DFT results

compound, space group, case, functional, result
Cr₂InS₄, "I4₁/amd, no. 141", -, PBEsol, electronic density of states near the Fermi level (within about 0.4 eV) 0.482 states/eV per atom; degree of spin polarisation around E_F -1.38 %; highest spin magnetic moment among all atomic sites 2.770 μ_B
D03 Cu₃Al, -, "Ir at the Al position, site fraction 1/8", HSE06, electronic density of states near the Fermi level (within about 0.4 eV) 0.221 states/eV per atom
GaAl₃N₂Sb₂, "Cmm2, no. 35", "Ge at the Sb position, site fraction 1/8", MS-B86bl, electronic density of states near the Fermi level (within about 0.4 eV) 0.244 states/eV per atom
BaCoGa₄, "Pmma, no. 51", -, optB88-vdW, electronic density of states near the Fermi level (within about 0.4 eV) 0.494 states/eV per atom